First-principles data

| Compound | System | Method | Remark | Polar displacement in the film's middle as a share of the bulk's (along the bulk's direction) [%] | Polar displacement of the cations relative to the anions in the film's middle (in-plane magnitude) [Å] | Polar displacement of the cations relative to the anions in the film's middle (toward the positive face) [Å] |
|---|---|---|---|---|---|---|
| isolated slab with 8 metal-atom layers built from bulk ferroelectric Pca21 HfO$_{2}$ in the (101) orientation | polar axis along c, 4 H$_{2}$O adsorbed on each surface and 1 H⁺ transferred from the positive to the negative surface per 36 Å² cell | r²SCAN+rVV10 | not checked against measurements | 106 | 0.205 | 0.227 |